formula & space group & system & theory & remark & result \\
\hline
MnPb4 & Fmmm & -1% biaxial strain in the (001) plane & PBEsol+DMFT & not the ground state & maximum dynamically screened moment of a d shell in the paramagnetic state 3.499 Bohr magnetons; highest instantaneous on-site magnetic moment of the d electrons 3.638 Bohr magnetons \\
CrIr2 & I4/mmm & on the lattice of CrPt2 & PBEsol+DMFT & - & maximum dynamically screened moment of a d shell in the paramagnetic state 0.563 Bohr magnetons; highest instantaneous on-site magnetic moment of the d electrons 2.141 Bohr magnetons; quasiparticle mass enhancement 1/Z 1.298 \\
orthorhombic TiW$_{2}$ & Cmcm, #63 & in the unit cell of W$_{2}$Mo & PBEsol+DMFT & - & maximum dynamically screened moment of a d shell in the paramagnetic state 0.103 Bohr magnetons; highest instantaneous on-site magnetic moment of the d electrons 1.595 Bohr magnetons; quasiparticle mass enhancement 1/Z 1.049 \\
monoclinic NiZr$_{2}$S$_{4}$ & Cm, #8 & uniaxial [010] strain of -1.5% & PBEsol+DMFT & - & maximum dynamically screened moment of a d shell in the paramagnetic state 0.029 Bohr magnetons; highest instantaneous on-site magnetic moment of the d electrons 1.007 Bohr magnetons \\
CuNi & Pmma & - & PBEsol+DMFT & - & maximum dynamically screened moment of a d shell in the paramagnetic state 0.269 Bohr magnetons; highest instantaneous on-site magnetic moment of the d electrons 0.994 Bohr magnetons; quasiparticle mass enhancement 1/Z 1.976 \\
Y2Mo2O7 & Fd-3m & +2% biaxial strain in the (001) plane & PBEsol+DMFT & - & maximum dynamically screened moment of a d shell in the paramagnetic state 1.699 Bohr magnetons; highest instantaneous on-site magnetic moment of the d electrons 2.158 Bohr magnetons; quasiparticle mass enhancement 1/Z 4.402 \\
tetragonal SnMn$_{2}$Se$_{4}$ & I$\bar{4}$2m, #121 & in the unit cell of Mn$_{2}$GeSe$_{4}$ & PBEsol+DMFT & - & maximum dynamically screened moment of a d shell in the paramagnetic state 4.682 Bohr magnetons; highest instantaneous on-site magnetic moment of the d electrons 4.716 Bohr magnetons \\
TiCrFe2Ir2Al2 & P-4m2 & - & PBEsol+DMFT & not the ground state & maximum dynamically screened moment of a d shell in the paramagnetic state 2.340 Bohr magnetons; highest instantaneous on-site magnetic moment of the d electrons 2.856 Bohr magnetons \\
cubic MgCoHf$_{2}$ & F$\bar{4}$3m, #216 & - & PBEsol+DMFT & - & maximum dynamically screened moment of a d shell in the paramagnetic state 0.262 Bohr magnetons; highest instantaneous on-site magnetic moment of the d electrons 1.506 Bohr magnetons; quasiparticle mass enhancement 1/Z 1.186 \\
rhombohedral RuTiO$_{3}$ & R3c, #161 & - & PBEsol+DMFT & - & maximum dynamically screened moment of a d shell in the paramagnetic state 0.013 Bohr magnetons; highest instantaneous on-site magnetic moment of the d electrons 1.149 Bohr magnetons \\
tetragonal Fe$_{5}$Mn$_{2}$Ti & I4/mmm, #139 & under biaxial strain of -1.5% in the (001) plane & PBEsol+DMFT & - & maximum dynamically screened moment of a d shell in the paramagnetic state 2.796 Bohr magnetons; highest instantaneous on-site magnetic moment of the d electrons 3.207 Bohr magnetons \\
tetragonal Ba$_{2}$FeTaO$_{6}$ (barium iron tantalate) & P4/mmm, #123 & under biaxial strain of +0.8% in the (001) plane & PBEsol+DMFT & not the ground state & maximum dynamically screened moment of a d shell in the paramagnetic state 4.656 Bohr magnetons; highest instantaneous on-site magnetic moment of the d electrons 4.690 Bohr magnetons \\
CsCl-type rhodium aluminide & - & under biaxial strain of -2% in the (110) plane & PBEsol+DMFT & - & maximum dynamically screened moment of a d shell in the paramagnetic state 0.063 Bohr magnetons; highest instantaneous on-site magnetic moment of the d electrons 1.113 Bohr magnetons; quasiparticle mass enhancement 1/Z 1.066 \\
orthorhombic RhCo$_{7}$ & Imm2, #44 & - & PBEsol+DMFT & - & maximum dynamically screened moment of a d shell in the paramagnetic state 0.726 Bohr magnetons; highest instantaneous on-site magnetic moment of the d electrons 1.614 Bohr magnetons; quasiparticle mass enhancement 1/Z 2.031 \\
RuGaCl6 & R-3 & +3% biaxial strain in the (0001) plane & PBEsol+DMFT & - & maximum dynamically screened moment of a d shell in the paramagnetic state 0.911 Bohr magnetons; highest instantaneous on-site magnetic moment of the d electrons 1.472 Bohr magnetons \\
tetragonal NiPt$_{2}$CoFe$_{6}$ & P4mm, #99 & - & PBEsol+DMFT & - & maximum dynamically screened moment of a d shell in the paramagnetic state 2.614 Bohr magnetons; highest instantaneous on-site magnetic moment of the d electrons 2.833 Bohr magnetons \\
rhombohedral Ti$_{4}$C$_{3}$As & R$\bar{3}$m, #166 & - & PBEsol+DMFT & - & maximum dynamically screened moment of a d shell in the paramagnetic state 0.055 Bohr magnetons; highest instantaneous on-site magnetic moment of the d electrons 1.536 Bohr magnetons; quasiparticle mass enhancement 1/Z 1.081 \\
tetragonal MnKAs & P4/nmm, #129 & in the unit cell of BaMnAs & PBEsol+DMFT & - & maximum dynamically screened moment of a d shell in the paramagnetic state 2.829 Bohr magnetons; highest instantaneous on-site magnetic moment of the d electrons 3.185 Bohr magnetons \\
monoclinic Ni$_{3}$PdZr$_{2}$HfAs$_{4}$ & Pm, #6 & - & PBEsol+DMFT & - & maximum dynamically screened moment of a d shell in the paramagnetic state 0.037 Bohr magnetons; highest instantaneous on-site magnetic moment of the d electrons 0.994 Bohr magnetons; quasiparticle mass enhancement 1/Z 1.125 \\
Cr3CoAl4 & P4/mmm & - & PBEsol+DMFT & - & maximum dynamically screened moment of a d shell in the paramagnetic state 2.782 Bohr magnetons; highest instantaneous on-site magnetic moment of the d electrons 3.200 Bohr magnetons \\
orthorhombic MnMg$_{3}$O$_{4}$ & Cmmm, #65 & - & PBEsol+DMFT & - & maximum dynamically screened moment of a d shell in the paramagnetic state 4.836 Bohr magnetons; highest instantaneous on-site magnetic moment of the d electrons 4.852 Bohr magnetons \\
Co5Ge3 & Cmmm & +2.4% biaxial strain in the (010) plane & PBEsol+DMFT & - & maximum dynamically screened moment of a d shell in the paramagnetic state 0.455 Bohr magnetons; highest instantaneous on-site magnetic moment of the d electrons 1.454 Bohr magnetons; quasiparticle mass enhancement 1/Z 1.668 \\
orthorhombic Mg$_{5}$Ti$_{3}$ & Pmmm, #47 & - & PBEsol+DMFT & - & maximum dynamically screened moment of a d shell in the paramagnetic state 0.776 Bohr magnetons; highest instantaneous on-site magnetic moment of the d electrons 1.956 Bohr magnetons; quasiparticle mass enhancement 1/Z 1.723 \\
orthorhombic NiCo$_{4}$ & Immm, #71 & under biaxial strain of +1.6% in the (100) plane, other dimensions fixed & PBEsol+DMFT & - & maximum dynamically screened moment of a d shell in the paramagnetic state 1.013 Bohr magnetons; highest instantaneous on-site magnetic moment of the d electrons 1.686 Bohr magnetons; quasiparticle mass enhancement 1/Z 2.606 \\
tetragonal Co$_{4}$Ru & I4/m, #87 & - & PBEsol+DMFT & - & maximum dynamically screened moment of a d shell in the paramagnetic state 0.462 Bohr magnetons; highest instantaneous on-site magnetic moment of the d electrons 1.552 Bohr magnetons; quasiparticle mass enhancement 1/Z 1.740 \\
tetragonal TiZrSi & P4/nmm, #129 & - & PBEsol+DMFT & - & maximum dynamically screened moment of a d shell in the paramagnetic state 0.188 Bohr magnetons; highest instantaneous on-site magnetic moment of the d electrons 1.637 Bohr magnetons; quasiparticle mass enhancement 1/Z 1.133 \\
tetragonal Cr$_{5}$B$_{3}$ & I4/mcm, #140 & under biaxial strain of -1.5% in the (001) plane & PBEsol+DMFT & - & maximum dynamically screened moment of a d shell in the paramagnetic state 0.183 Bohr magnetons; highest instantaneous on-site magnetic moment of the d electrons 1.889 Bohr magnetons; quasiparticle mass enhancement 1/Z 1.235 \\
monoclinic NiPd$_{3}$Mn$_{2}$ & C2/m, #12 & uniaxial [010] strain of -1.6% & PBEsol+DMFT & - & maximum dynamically screened moment of a d shell in the paramagnetic state 4.002 Bohr magnetons; highest instantaneous on-site magnetic moment of the d electrons 4.087 Bohr magnetons \\
orthorhombic Ni$_{3}$Pt$_{2}$Mn & Pmmm, #47 & under an applied pressure of 8 GPa & PBEsol+DMFT & - & maximum dynamically screened moment of a d shell in the paramagnetic state 3.293 Bohr magnetons; highest instantaneous on-site magnetic moment of the d electrons 3.515 Bohr magnetons \\
Mg2MoO4 & C2/c & - & PBEsol+DMFT & - & maximum dynamically screened moment of a d shell in the paramagnetic state 1.775 Bohr magnetons; highest instantaneous on-site magnetic moment of the d electrons 2.122 Bohr magnetons \\
orthorhombic RhNi$_{5}$MnTa & Pmmm, #47 & - & PBEsol+DMFT & - & maximum dynamically screened moment of a d shell in the paramagnetic state 3.660 Bohr magnetons; highest instantaneous on-site magnetic moment of the d electrons 3.800 Bohr magnetons \\
hexagonal CoMnGe & P6$_{3}$/mmc, #194 & - & PBEsol+DMFT & - & maximum dynamically screened moment of a d shell in the paramagnetic state 2.748 Bohr magnetons; highest instantaneous on-site magnetic moment of the d electrons 3.092 Bohr magnetons \\